Compound & Symmetry & Case & Method & Remark & Result \\
\hline
GaAs & F-43m & interstitial Ni at the As core of the Frank partial of vacancy type, Burgers vector 1/3⟨111⟩, line along ⟨110⟩, fault plane (111), lowest core structure found, one defect per 16.0 Å of line & r²SCAN & not checked against measurements & bulk defect level (+1/0) above E$_{v}$ 0.17 eV \\
TaAl$_{3}$ (tantalum trialuminide) & I4/mmm, No. 139 & D022 structure, uniaxial tension along [001] at a constant hydrostatic pressure of 8 GPa, all other stress components relaxed, stress and strain measured from the hydrostatic state & GGA-PBEsol & not checked against measurements; in r2SCAN an instability sets in before the peak & ideal tensile strength (first maximum of the true stress) 40.3 GPa; engineering tensile strain at peak stress 27.5 % \\
bare Ir(111) & - & C atom (in C5H7CuO2; bonded to O and 2 C; one of 2 alike) of the adsorbed product of the step Cu(acac)2 → Cu(acac)* + acac*, coverage 0.98 per nm² & r2SCAN ΔSCF on r2SCAN+rVV10 geometries & not checked against measurements; the product may have lower forms; a charge-transfer final state, so the main line may lie higher & shift in C 1s core ionisation energy (binding energy plus adsorbate-free surface work function) relative to carbon attached to 4 H in CH$_{4}$ gas 0.77 eV; final-state (FS) term of the C 1s CLS (ref. C bound to 4 H in CH$_{4}$ gas, adsorbate-free surface WF added) -3.44 eV \\
H:Si(001)-2×1 & - & reaction GeH3SiH3(g) + H* → GeH3* + SiH4(g) (exchange with a surface group; the molecule's Ge atom gives one of its own H atoms to the leaving group, and takes the surface's) at a surface Si atom, cell area 2.36 nm² & transition-state theory on HSE06-D3(BJ)//r2SCAN+rVV10 with a CCSD(T) cluster correction & not checked against measurements & log10 of the rate constant (s⁻¹) for reaction from the adsorbed state at 800 °C 5.2; log10 of the rate constant (s⁻¹) for reaction from the adsorbed state at 1000 °C 6.5 \\
GaN (gallium nitride) & - & W in an interstitial position, charge +1, spin 1/2, about Cs symmetry, nucleus: Ga with 4 N at 1.93 to 1.95 Å, 4.96 Å from the atom with the most spin, mean of 2 alike & HSE & the isotropic part lacks core polarization & smallest-magnitude principal value of the ⁶⁹Ga hyperfine tensor 7.50 MHz; ⁶⁹Ga A-tensor eigenvalue of intermediate magnitude 7.89 MHz; ⁶⁹Ga principal hyperfine coupling constant (largest in magnitude) 9.95 MHz \\
gas-phase dissociative electron attachment e⁻ + BMe3(SMe2) → BMe2(SMe2)⁻ (as loosely held pieces) + CH3 & - & - & B2GP-PLYP-D3(BJ)//ωB97X-D3(BJ) & not checked against measurements & thermochemical threshold E$_{th}$(0 K) 2.65 eV \\
low-cristobalite SiO$_{2}$(101) (single-silanol coverage: 4.9 nm⁻²) & - & band of the bend of OH bonded to Si (mixed with the Si-O stretch of OH bonded to Si; 2 modes per cell) at the reacting site after the step O-H* + SiH3(NiPr2) → O-SiH3* + HNiPr2, 1.6 nm² surface cell & r2SCAN+rVV10 & such values missed their lab check in r2SCAN+rVV10; the product may have lower forms & intensity-weighted ⟨ν̃_harm⟩ 873 cm^-1 \\
hydroxylated rutile-SnO$_{2}$(110) carrying 4.7 terminal OH nm⁻² and 4.7 bridging OH nm⁻² & - & reaction O-H* + WF6 → O-WF5* + HF (first ligand exchange), 1.29 nm² supercell & HSE06-D3(BJ)//r2SCAN+rVV10 & not checked against measurements; other bonds change too; sensitive to the slab's thickness & binding energy before reaction (negative if bound) -0.76 eV \\
PtAl$_{2}$ (platinum dialuminide) & Fm-3m, No. 225 & neutral missing Al atom, chemical potentials bounded by the elemental phases or spontaneous vacancy formation, competing compounds not considered & optB86b-vdW on r2SCAN geometries & not checked against measurements & formation energy under Pt-rich conditions 1.01 eV; formation energy under Al-rich conditions 2.34 eV \\
gaseous InH2(iPr) & - & name: dihydrido(isopropyl)indium & binary-encounter-Bethe (BEB) theory on G0W0 levels//ωB97X-D3(BJ) & not checked against measurements & electron energy at the ionization cross section maximum 71 eV \\
transition state of the gas-phase silylation Cu(P(CH3)3)(acac) + Si2H6 → Cu(P(CH3)3)(SiH3) + SiH3OC(CH3)(CHC(CH3)(O)) & - & singlet path; acac: acetylacetonate & ωB97X-D3(BJ) & - & forming Si–O bond length 1.79 Å; MBO of the forming Si–O bond 0.74 \\
amorphous ZrO$_{2}$ on an amorphous Al$_{2}$O$_{3}$ substrate & - & O atom (bonded to 2 Al at 1.80 to 1.83 Å and 1 Zr at 2.17 Å; 4.7 Å from the defect's centre; 0.1 Å into the amorphous ZrO2 from the interface) at an O vacancy (charge +2; 0.9 Å into the amorphous Al2O3 from the interface) in a stack & r2SCAN ΔSCF on HSE06 geometries & atoms' shifts narrowly missed their lab check; one small model of the interface; includes a wider rearrangement of the stack; atoms move off their sites & ΔBE (O 1s, same atom, with defect minus without) 1.13 eV \\
Zn_Hf defect near the interface between amorphous HfO$_{2}$ and the amorphous InGa$_{3}$Zn$_{2}$O$_{8}$ beneath it & - & interface 2, depth 2.5 Å into a-HfO$_{2}$, 6 oxygen neighbors & HISS & one site in one model; shallow levels aren't counted; includes a wider rearrangement of the stack & most stable defect charge state with the Fermi energy at the amorphous InGa$_{3}$Zn$_{2}$O$_{8}$ valence-band edge 3 e; q(E$_{F}$ = E$_{CBM}$), a-InGa$_{3}$Zn$_{2}$O$_{8}$ -2 e \\
fluorinated monoclinic HfO2(-111), with 18.3 F per nm², after adding 6.1 HF per nm² & - & one impact of a neutral 50 eV Ar atom, incident along the normal, aimed at a point 0.1 Å from the highest Hf atom, on a line that passes 1.11 Å from F 1.6 Å above the top and 1.72 Å from F 1.2 Å above the top, slab at 0 K, at the moment of the greatest force on the projectile & r2SCAN molecular dynamics & one trajectory, not a mean & net force on the projectile 77.3 eV/Å; distance r from the incident particle to the nearest Hf atom 1.55 Å; instantaneous penetration depth of the projectile from the topmost host atom (negative above it) -1.46 Å \\
CH3C(CH)O adsorbed on Al/Cu-terminated η2-CuAl(001) (axes b < c < a) & - & - & rev-vdW-DF2 & - & total net Bader charge summed over the adsorbate atoms -1.61 e; Δφ on adsorption at 1.23 nm² per adsorbate -0.28 eV; wavenumber of the stiffest harmonic adsorbate mode 3055 cm^-1 \\
non-crystalline Al$_{2}$O$_{3}$ carrying 7.2 OH per nm² of surface & - & C atom (bonded to N and 3 C; one of 2 alike) of intact adsorbed W(NtBu)2(NMe2)2, adsorbed at an areal density of 0.45/nm² & r2SCAN ΔSCF on r2SCAN+rVV10 geometries & not checked against measurements; one small patch, and a learned potential made the glass; the surface is metastable, as it has a lower form; at best metastable, as a reacted form is lower & core-level C 1s binding-energy shift (relative to C bonded to N and 3 C in gaseous W(NtBu)2(NMe2)2) 0.09 eV; initial-state part of the C 1s shift (relative to C bonded to N and 3 C in gaseous W(NtBu)2(NMe2)2) 0.63 eV; final-state (screening) part of the C 1s shift (relative to C bonded to N and 3 C in gaseous W(NtBu)2(NMe2)2) -0.54 eV \\
2H-tungsten diselenide & - & complex of a substitutional N impurity at the Se site and a substitutional Ta impurity at the W site, 2H polytype, at the measured lattice, charge 0, Cs symmetry, local vibrational mode: the highest of 4 & r²SCAN & - & mode kinetic energy fraction on the defect N 0.96; vibration angle of the defect's N atom with respect to the c-axis 67 degrees \\
AlN (aluminum nitride) & - & substitutional K impurity at the Al site, defect charge of -2 & r²SCAN & such values missed their lab check & initial-state ΔE$_{B}$(N 1s) w.r.t. perfect crystal (avg. of 3 atoms at r = 2.4 Å from defect center, lower-valued of 2 site types at this r) -2.41 eV; initial-state chemical shift of the nitrogen 1s binding energy, referenced to the perfect lattice, for the atom with the higher value of 2 distinct kinds lying 2.4 Å from the centre of the defect -1.71 eV; initial-state chemical shift of the nitrogen 1s binding energy for one atom 3.2 Å from the centre of the defect, referenced to the perfect lattice -0.72 eV \\
La-doped zinc-blende ZnO (4.17% of cation sites) with 2.08% compensating cation vacancies & - & zero external stress, random alloy modelled by one Zn$_{45}$La$_{2}$O$_{48}$ SQS & r2SCAN+rVV10 & - & cell volume per cation 23.68 Å^3 \\
Y_i in amorphous ZrO$_{2}$ & - & net charge +3, Fermi energy at midgap, cell average over ground-state sites & PBEsol on r2SCAN geometries & not checked against measurements; a learned potential made the glass & heat of solution relative to bulk Y -6.10 eV; solution energy relative to an isolated Y atom -10.71 eV \\
Al$_{2}$O$_{3}$/GaN(0001) & - & O atom (bonded to 2 Al at 1.80 to 1.87 Å and 1 Ga at 1.84 Å; 2.9 Å from the defect's centre; 0.7 Å into the amorphous Al2O3 from the interface at the Ga face (0001) of GaN) at an O vacancy with added 2 H (charge 0; 0.7 Å into the amorphous Al2O3 from the interface at the Ga face (0001) of GaN) in a stack & r2SCAN ΔSCF on HSE06 geometries & atoms' shifts narrowly missed their lab check; one small model of the interface; the glass has partly ordered & O 1s BE shift (reference: mean peak position inside the amorphous Al$_{2}$O$_{3}$, defect absent) -0.91 eV \\
isolated Zn atom adsorbed on diamond(111) capped by a full monolayer of H, one per top C atom & - & - & HSE06//r2SCAN+rVV10 & the same calculation in r2SCAN+rVV10 missed its lab check on barriers; a barrier under about 0.01 eV isn't resolved & ΔE$_{hop}$, easy direction 0.002 eV \\
the reaction NiCp(NO)(g) + 2 SiH3N(CH3)2(g) → NiSi2(s) + 2 CH3NCH2(g) + 3/2 C2H2(g) + HCN(g) + CO(g) + 9/2 H2(g) & - & - & ωB97M(2) with measured sublimation enthalpies and rev-vdW-DF2's formation energy of the solid & the same calculation in ωB97M-V missed its lab check & ΔH(298 K) of reaction 4.23 eV \\
interstitial O in a non-crystalline In-Ga-Zn mixed oxide (In:Ga:Zn = 1:2:1 by moles of metal) & - & at a site where it rests at charge 0 as a peroxide ion, with O bonded to In at 2.11 Å, In at 2.21 Å, and O bonded to Zn at 2.03 Å, Zn at 2.21 Å, In at 2.25 Å & r²SCAN & a learned potential made the glass; not checked against measurements, and a related check on crystals missed; the RPA puts such levels lower in energy; one site in one model & (0/2-) defect level below the bottom of the conduction band 0.67 eV \\
zinc-blende ZnS(110), with one H2S for each top Zn, a third of them split into SH and H & - & surface S atom (bonded to 3 Zn; accepting an H bond from O; 2.0 Å below the adsorbate-free surface's top heavy atom) beside reacted atomic O (turned into OH (with H from the slab, on S)), coverage 0.82 per nm² & HSE06 ΔSCF on r2SCAN+rVV10 geometries & its lab check passed, but had no case like this; the surface is metastable, as it has a lower form; other products may be lower & S 2p3/2 BE (vs. E$_{vac}$ of the adsorbate-free surface, one-point calibration to experiment) 166.05 eV; S 2p3/2 CLS relative to the substrate component -0.31 eV \\
W$_{2}$N (ditungsten nitride) & I4$_{1}$/amd, No. 141 & isolated [110] nanowire with a diameter of 0.78 nm, made, longitudinal transport at 300 K, one 24-atom W$_{16}$N$_{8}$ unit per period & r²SCAN & not checked against measurements; partly reconstructed from the ideal cut; magnetic here, unlike the bulk, perhaps spuriously; functionals differ widely on its moments; its moments gain little, and may vanish with more k-points & ballistic conductance at E − E$_{F}$ = -0.2 eV 1.57 G₀; ballistic conductance at E − E$_{F}$ = -0.1 eV 1.84 G₀; ballistic conductance at E − E$_{F}$ = +0.1 eV 1.14 G₀; ballistic conductance at E − E$_{F}$ = +0.2 eV 1.88 G₀ \\
HfSiO$_{4}$/Si(001) stack & - & Hf atom (bonded to 5 O at 1.93 to 2.77 Å and 1 Si at 2.79 Å; 1.6 Å from the defect's centre; 1.7 Å into the amorphous HfSiO4 from the interface) at an O vacancy (charge 0; 0.4 Å into the amorphous HfSiO4 from the interface) in a stack & HSE06 ΔSCF & atoms' shifts narrowly missed their lab check; one small model of the interface; the frozen core made Hf's shifts 21% too large in test molecules & Hf 4f BE shift (reference: mean peak position inside the amorphous HfSiO$_{4}$, defect absent) -0.81 eV \\
4H-SiC (P63mc) with Ti on 6.25% of the C sites (3.0×10²¹ cm⁻³) & - & periodic array of neutral dopants, site beside 4 Si (quasi-cubic), at the undoped r2SCAN lattice, site symmetry m, no spin-orbit coupling & LAK on r2SCAN geometries & not checked against measurements; the structure may be peculiar to so small a cell & free-carrier-to-dopant ratio n$_{free}$/N$_{dop}$ (carriers in host bands) 0.00 \\
gas-phase ligand exchange Co(Me-amd)2 + SiH2Cl2 → Co(Me-amd)Cl + SiH2ClN(C(CH3)(NCH3))(CH3) & - & Me-amd: N,N'-dimethylacetamidinate & PW6B95-D3(BJ) on a saddle from the learned potential OrbMol-v2 & not checked against measurements; DFT didn't confirm this saddle & transition-state electronic energy relative to the separated reactants (quartet path, step 1 of 2) -29.6 kJ/mol \\
adsorbate-free Ta (110) facet & - & N atom (in NH; bonded to H, and to 4 Ta of the surface) of the adsorbed product of the step NH2* → NH* + H* (earlier: NH2 is adsorbed alone), adsorbed at an areal density of 0.81/nm² & r2SCAN ΔSCF on r2SCAN+rVV10 geometries & the product may have lower forms & N 1s core-level binding energy (CLBE, Fermi-level reference, aligned to one measured peak) 397.29 eV \\
Ge(110) with one F on each top Ge atom & - & etch step (*Ge)(*GeF)2GeF + H(g) → (*GeF)2GeHF + *Ge• (H• breaking the Ge-Ge back bond), 1.36 nm² supercell & r2SCAN+rVV10 & this method missed its lab check on barriers; no saddle was found; semilocal DFT tends to lower or remove radicals' barriers & barrier height measured from the initial state of the reaction path 0.00 eV \\
amorphous In-Zn-O with In:Zn = 2:1 & - & O atom (bonded to 1 In and 3 Zn; to 2 In and 2 Zn without the defect; 2.82 Å from the defect) at an O vacancy (charge 0; the missing O was bonded to 1 In and 2 Zn; nearest metals Zn at 1.7 Å, In at 1.8 Å, Zn at 2.4 Å, In at 3.5 Å and In at 3.5 Å) & LAK on r2SCAN geometries & such values missed their lab check; a learned potential made the glass; includes a lasting rearrangement of the glass & oxygen-17 quadrupolar coupling C_Q 3.22 MHz \\